Calculated properties

## Q³ α-cristobalite SiO$_{2}$(101) surface (4.9 SiOH nm⁻²), band of the bend of OH bonded to Hf (2 modes per cell) at the reacting site before the step Hf-O-H* + Zr(NMe2)4 → Hf-O-Zr(NMe2)3* + HNMe2 (earlier: HfCl4 binds at O-H and loses Cl as HCl, then H2O replaces the grafted group's Cl with OH, releasing HCl (three times)), supercell cross-section 1.6 nm²
rev-vdW-DF2 results
remark: not checked against measurements; less sure, as it couples to atoms that were held
infrared intensity (per cell, field normal to the surface): 4.1 km/mol